monoclinic Bi1 In1 Sn4 (#12) by DFT (r2SCAN) -> PDOS(EF) of indium 5s orbitals per eV per atom of In 0.13, PDOS(EF) of indium 5p orbitals per eV per atom of In 0.24, PDOS(EF) of tin 5s orbitals per eV per atom of Sn 0.071, PDOS(EF) of tin 5p orbitals per eV per atom of Sn 0.42, PDOS(EF) of bismuth 6s orbitals per eV per atom of Bi 0.037, PDOS(EF) of bismuth 6p orbitals per eV per atom of Bi 0.45
V12NiSn3 (Pmmm) by DFT (r2SCAN) -> avg. Bader charge (V) 0.43 e, avg. Bader charge (Ni) -1.32 e, avg. Bader charge (Sn) -1.26 e
orthorhombic Au7 Ca3 Si4 (#44) by DFT (r2SCAN) -> Au 5d PDOS per atom integrated over occupied states 9.7, centre of gravity of the occupied Au 5d states with respect to the Fermi energy -5.09 eV, Si 3p PDOS per atom integrated over occupied states 3.3, centre of gravity of the occupied Si 3p states with respect to the Fermi energy -3.72 eV
orthorhombic Mg3 O4 V1 (#65) by hybrid DFT (HSE06) -> maximum absolute local magnetic moment on V (atomic-sphere integration) 2.21 μ_B